DFT results

* RuRe (R3̄m, rhombohedral), neutral antisite Ru on the Re sublattice, supercell size: 32 atoms, chemical potential limit: Re-rich: SevenNet-0 (machine-learned potential) defect formation energy 0.19 eV
* ThB6 (Pm-3m), neutral H interstitial, 28-atom cell: DFT-r2SCAN largest atomic shift in the host crystal 0.044 Å
* Tl₃SbTe₃ (R3m, rhombohedral): PBE+U calculated maximum bandgap in the neighbourhood of the Fermi energy 0.611 eV, calculated gap between the highest occupied and lowest unoccupied levels 0.611 eV
* ordered Ta₀.₅Nb₀.₅ (Cmmm, orthorhombic), (010)-oriented surface, 7.0 Å thick: DFT-PBEsol average DOS within approximately ±0.2 eV of the Fermi level 1.311 states/eV per atom
* ordered Sn₀.₅Ge₁.₅PbSe₃, 2D sheet: DFT-PBE (remark: doubtful) electron affinity χ 4.12 eV
* CrNbP (Pnma, orthorhombic): DFT-r2SCAN average DOS within approximately ±0.4 eV of the Fermi level 0.476 states/eV per atom, spin polarization near the Fermi level 9.78 %, maximum spin magnetic moment on a single atom 1.760 μB
* BiIn₂ (P6₃/mmc, hexagonal), (112̄0)-oriented surface, 10.8 Å thick: PW91 surface energy γ 0.33 J m⁻²
* cubic CsMnF3 (Pm-3m), Al substituting for Mn, 1 in 6: DFT-r2SCAN mean dopant-site bond length (CN = 6) 1.834 Å, volumetric strain based on volume per atom -0.152 %
* Li3Sb (Pm-3m), (111) surface, 4.7 Å film: DFT (LDA) electron affinity χ 4.30 eV [observed: Li3Sb (hexagonal, P63/mmc): electron affinity = 2.9 eV (n-type photocathode)]
* Sb, (0001) film, about 7 Å thick: DFT (LDA) work function 4.69 eV
* strontium manganite (SrMnO₃) (I4/mcm, tetragonal), neutral O vacancy (site 1 of 2), supercell size: 40 atoms: DFT-PBEsol (remark: doubtful: the moment doesn't fit the electron count, so bands are partly filled on this k-mesh) total magnetization of the cell 0.741 μB, maximum spin magnetic moment on a single atom 3.053 μB
* MnP-type palladium monogermanide, neutral interstitial Ge, supercell size: 32 atoms, chemical potential limit: Ge-rich: DFT-PBEsol defect formation energy 2.93 eV
* copper(II) selenide (CuSe) (P4/nmm, tetragonal): PBE+D3(BJ) lattice parameter a 3.702 Å, lattice parameter c 5.225 Å, ρ_calc 6.609 g/cm^3, ⟨dNN⟩ 2.424 Å, average interlayer distance d 5.225 Å [observed: CuSe (P63/mmc): density = 5.99 g/cm³ (298 K)]
* ordered Sn₀.₅Ge₀.₅O₂ (P4̄2₁m, tetragonal), (100)-oriented surface, 7.0 Å thick: DFT (LDA) (remark: doubtful: it includes the strain energy of another functional's geometry) surface energy γ 1.35 J m⁻²
* Ni3Fe, (111) film, about 8 Å thick: DFT-PBEsol average DOS within approximately ±0.2 eV of the Fermi level 0.832 states/eV per atom, maximum spin magnetic moment on a single atom 2.888 μB
* Pd₂ThSi₂, (100) thin film, ~10 Å thick, outermost Pd replaced by Mn: DFT-PBEsol calculated energy band gap 0.00 eV